Task: estimate the DFT-r2SCAN result for a neutral Nb monovacancy (VNb) (site 2 of 2) in C₅HfNb₂Ta₂ [Cm, No. 8] (30-atom supercell).
Answer: mean radial displacement of the defect's first coordination shell (positive outward) 0.039 angstrom and displacement d_max of the most displaced host atom 0.106 angstrom